1. α-cristobalite SiO2(101) surface with 4.9 single silanols/nm², etch step (*O)SiF3 + HF(g) + NH3(g) → *OH + NH3(g) + SiF4(g) (HF breaking the last Si-O back bond, with NH3 as the proton's relay), cell area 1.63 nm²: transition-state theory on RPBE//r2SCAN+rVV10 (remark: r2SCAN+rVV10 missed its lab check on barriers; a barrierless path may exist; a higher saddle may lie on the way; a lower path may exist; a proton is already shared or passed in the adsorbed state; the products lie above the transition state; the saddle covers only a later part of the step; this method's largest rise lies between other states) log10 of the rate constant in s⁻¹ for passage from the adsorbed state through the TS at 25 °C 6.9, log10 of the rate constant in s⁻¹ for passage from the adsorbed state through the TS at 250 °C 9.9, log10 of the rate constant in s⁻¹ for passage from the adsorbed state through the TS at 600 °C 11.5